Computed values

HISS run on Nb5Co4Ru2Pt [Imm2] (remark: doubtful: it includes the strain energy of another functional's geometry) finished: mixing energy relative to Nb5Ru6Pt and Nb5Co6Pt in the Immm structure = -29.71 meV atom⁻¹